r²SCAN+rVV10 predicts that BaSrSiS₄ (space group P2₁/m) has a formation energy of -1.89 eV/atom.

r²SCAN predicts that Ca₃Sn (space group Pm-3m) has a formation energy of -0.52 eV/atom.